DFT results

Q: What does PET-OMat-S (machine-learned potential) give for a neutral tellurium interstitial in RbTe (Pbam) (32-atom cell, Te-rich)?
A: The formation energy is 0.53 eV.

Q: What does HSE06 hybrid DFT give for a (010) slab of Pb$_3$SSe$_2$ (C2/c) (6.4 Å film) (remark: doubtful: it includes the strain energy of another functional's geometry)?
A: The surface energy is 0.58 J/m².

Task: estimate the DFT (PBEsol) result for a substitutional zirconium impurity at the scandium site (next to 2 Cu and 10 Ga) in Sc$_3$Cu$_2$Ga$_9$ (C2/m) (1 in 6).
Answer: substitution energy 0.23 eV

Q: What does DFT-LDA give for FeSi-type OsSi?
A: The hole mass (harmonic mean over directions) is 1.025 m_e.

Task: estimate the r2SCAN+rVV10 result for a substitutional nitrogen impurity at the oxygen site (site 4 of 4) in BaRuO$_4$ (P2$_1$/c) (1 in 16).
Answer: net spin moment of the cell 7 μB and largest spin moment on one atom 0.914 μB

Q: What does HSE06 hybrid DFT give for a (010) slab of ordered Mg$_{0.5}$Zn$_{0.5}$Te (Pna2$_1$) (13.3 Å film)?
A: The mean distance to the nearest neighbour is 2.661 Å, the distance between the film's outermost nuclei is 11.64 Å and the shortest distance between two atoms is 2.571 Å.

Task: estimate the DFT (PBEsol) result for ordered LaZnSi$_{0.25}$Ge$_{0.75}$ (Imm2).
Answer: bulk modulus 81 GPa

Q: What does GW (G0W0 from r2SCAN) give for a sheet of CoAlCl6 (C2) (2 layers)?
A: The calculated smallest direct gap is 4.467 eV.